| Formula | Space group | System | Method | Remark | Result | measured |
|---|---|---|---|---|---|---|
| Ag4BiSb | F-43m | Ge substituting for Bi (Ge_Bi), 1 in 4 | r²SCAN+SOC | - | density of states within about 0.4 eV of the Fermi level 0.382 states/eV per atom | - |
| Hf3Ge2 | P4/mbm | Fe substituting for Ge (Fe_Ge), 1 in 12 | r²SCAN | - | density of states within about 0.4 eV of the Fermi level 0.646 states/eV per atom | - |
| Mg6Ag5Sn | Immm | Sb substituting for Sn (Sb_Sn), 1 in 4 | HSE03 | - | density of states within about 0.4 eV of the Fermi level 0.252 states/eV per atom | - |
| D03 Fe3Ga | - | Cr substituting for Fe (Cr_Fe) (next to 8 Fe), 1 in 24 | r²SCAN | - | density of states within about 0.4 eV of the Fermi level 0.765 states/eV per atom; spin polarisation near the Fermi level -48.80 %; net spin moment of the cell 58.95 μB; largest spin moment on one atom 2.799 μB | - |
| La3Pt4Ge4 | Immm | neutral missing Ge atom (V_Ge) (5-fold site), 33-atom cell | HSE06 | - | density of states within about 0.4 eV of the Fermi level 0.490 states/eV per atom | - |
| Ca2Pt3Zn | R-3m | neutral H interstitial (H_i), 24-atom cell | PBEsol | - | density of states within about 0.4 eV of the Fermi level 0.344 states/eV per atom | - |
| NbPd5Zn | P4/mmm | neutral missing Zn atom (V_Zn), 28-atom cell | HSE06 | - | density of states within about 0.4 eV of the Fermi level 0.264 states/eV per atom | - |
| Sr2AuGa4Ge3 | P-4m2 | Ag substituting for Au (Ag_Au), 1 in 4 | HSE06 | - | density of states within about 0.4 eV of the Fermi level 0.274 states/eV per atom | - |
| W2Ru5Co | Amm2 | - | r²SCAN | - | density of states within about 0.4 eV of the Fermi level 0.881 states/eV per atom | - |
| CoAuIn3 | P3m1 | neutral Co-on-In antisite defect (Co_In) (8-fold site), 30-atom cell | HSE06 | doubtful: the average over energy may be far from the value at the Fermi level itself, and can even change the other way | density of states within about 0.4 eV of the Fermi level 0.291 states/eV per atom | - |
| Ta2Ni4AlGe5 | I4/mmm | - | HSEsol | - | density of states within about 0.4 eV of the Fermi level 0.346 states/eV per atom | - |
| Rh2Pd13 | P-1 | Cu substituting for Rh (Cu_Rh), 1 in 4 | r²SCAN | doubtful: the run may have ended in a false, metastable or unconverged electronic or spin state | density of states within about 0.4 eV of the Fermi level 1.565 states/eV per atom | - |
| SrCo2GeN | Cmcm | neutral Co-on-Ge antisite defect (Co_Ge), 30-atom cell | WC | doubtful | density of states within about 0.4 eV of the Fermi level 0.702 states/eV per atom; spin polarisation near the Fermi level -1.23 %; net spin moment of the cell 4.021 μB; largest spin moment on one atom 1.817 μB | - |
| Sr2Pt4Ga3Bi | C222 | Li substituting for Ga (Li_Ga) (4-fold site), 1 in 9 | BLYP | - | density of states within about 0.4 eV of the Fermi level 0.452 states/eV per atom | - |
| HfNb3O8 | R-3m | N substituting for O (N_O) (site 1 of 4), 12.5% N | r²SCAN | doubtful: the average over energy may be far from the value at the Fermi level itself, and can even change the other way | density of states within about 0.4 eV of the Fermi level 0.725 states/eV per atom | - |
| β1-Cu3Al | Fm-3m | Mg substituting for Cu (next to 4 Al and 4 Cu), 1 in 24 | PBEsol | - | density of states within about 0.4 eV of the Fermi level 0.276 states/eV per atom | - |
| La8Rh3Co | R-3m | neutral Co-on-Rh antisite defect (Co_Rh), 24-atom cell | PBEsol | - | density of states within about 0.4 eV of the Fermi level 0.982 states/eV per atom | - |
| ordered PtSe1.8Te0.2 | P1 | Fe substituting for Pt (Fe_Pt) (site 5 of 5), 1 in 10 | HSE06 | - | density of states within about 0.4 eV of the Fermi level 0.117 states/eV per atom; spin polarisation near the Fermi level -0.75 %; net spin moment of the cell 0.943 μB; largest spin moment on one atom 1.496 μB | - |
| Ti2V3Ir | R-3m | - | BEEF-vdW | - | density of states within about 0.4 eV of the Fermi level 0.825 states/eV per atom | - |
| Sr5AgO6 | C2/m | neutral interstitial Sr (Sr_i), 36-atom cell | GAM | doubtful: a label or description may not fit the structure that was computed | density of states within about 0.4 eV of the Fermi level 0.307 states/eV per atom | - |
| Hf3ZnO | Cmcm | Ni substituting for Zn, 1 in 6 | r²SCAN | - | density of states within about 0.4 eV of the Fermi level 0.583 states/eV per atom | - |
| MgAgCuIn | F-43m | Zn substituting for In (Zn_In), 1 in 8 | PBEsol | - | density of states within about 0.4 eV of the Fermi level 0.225 states/eV per atom | - |
| ScAg4 | I4/m | - | r²SCAN | - | density of states within about 0.4 eV of the Fermi level 0.337 states/eV per atom | - |
| Nb6RhAu | Pm-3 | - | BEEF-vdW | - | density of states within about 0.4 eV of the Fermi level 1.044 states/eV per atom | - |
| NbIr | Pmma | Hf substituting for Nb (Hf_Nb) (site 1 of 2), 1 in 12 | TM | - | density of states within about 0.4 eV of the Fermi level 0.874 states/eV per atom | - |
| CaAuAl4Ge2 | R-3m | - | rev-vdW-DF2 | - | density of states within about 0.4 eV of the Fermi level 0.198 states/eV per atom | - |
| Pt2Pd3Cu | P4/mmm | - | HSE12 | - | density of states within about 0.4 eV of the Fermi level 0.749 states/eV per atom | - |
| MgMnPd6 | I4mm | neutral Mg vacancy, 32-atom cell | HSE12s | doubtful: the cells may be in different spin or electronic states, so their differences needn't come from the stated change | density of states within about 0.4 eV of the Fermi level 0.321 states/eV per atom; spin polarisation near the Fermi level -37.35 %; net spin moment of the cell 24.36 μB | - |
| TiCuAl4 | I4/mmm | Ge substituting for Al (Ge_Al), 25% Ge | r²SCAN | - | density of states within about 0.4 eV of the Fermi level 0.466 states/eV per atom | - |
| Au6Cu5 | Immm | - | LDA | - | density of states within about 0.4 eV of the Fermi level 0.279 states/eV per atom | - |
| Mg4Pd5Bi4 | R3m | In substituting for Mg (In_Mg) (13-fold site), 25% In | optB86b-vdW | - | density of states within about 0.4 eV of the Fermi level 0.346 states/eV per atom | - |
| FePt3 | I4/mmm | - | r²SCAN | - | density of states within about 0.4 eV of the Fermi level 0.845 states/eV per atom; spin polarisation near the Fermi level -14.70 %; largest spin moment on one atom 3.435 μB | FePt3 (Pm-3m): ordered moment 3.3 μB (for Fe) |